Simulation summary

Calculations on Ru thermal ALD process CpRu(CO)2Et/CH3OH on Ru(10-15) (doses: 10 Pa for 2 s then 100 Pa for 10 s, with 5 s purges) with a mean-field microkinetic model on r²SCAN+rVV10//rev-vdW-DF2 (worse than guessing on published processes) (remark: this model missed its lab check; every site acts as a step edge in the model; the precursor already loosens a ligand as it lands; the model has no sink for the precursor's carbon, so any that stays limits growth; no growth of Ru, with solid C favoured; that may be false, as this functional puts deposition too far uphill) yield a net Ru gain per ALD cycle at a substrate temperature of 100 °C of 0.00 atoms/nm², a net Ru gain per ALD cycle at a substrate temperature of 200 °C of 0.00 atoms/nm², a net Ru gain per ALD cycle at a substrate temperature of 300 °C of 0.00 atoms/nm² and a net Ru gain per ALD cycle at a substrate temperature of 400 °C of 0.00 atoms/nm².